{"formula": "ordered Mg0.5Zn0.5Se", "sg": "I-42d", "xc": "HSE06", "calculated band gap [eV]": 3.03}